Computed values

MS-B86bl predicts that Zn$_{3}$BeSe$_{4}$ (P$\bar{4}$3m) (+1.5% [001] uniaxial strain) has a hole eff. mass (directional harmonic avg.) of 0.356 mₑ, a strain energy per atom of 1.397 meV/atom and a uniaxial stress (+ tensile, − compressive) of 1.348 GPa. HSE06+D3 gives fcc Ar (Fm$\bar{3}$m) (remark: doubtful) a hole eff. mass (directional harmonic avg.) of 3.330 mₑ. DFT-LDA predicts that Pb$_{4}$H$_{6}$Cl$_{10}$Si$_{4}$ (P$\bar{1}$) (remark: doubtful) has a hole eff. mass (directional harmonic avg.) of 4.655 mₑ. TASK predicts that AlLiSiGeO$_{6}$ (P2) (+1% biaxial strain in (010), no Poisson relaxation) has a hole eff. mass (directional harmonic avg.) of 2.597 mₑ.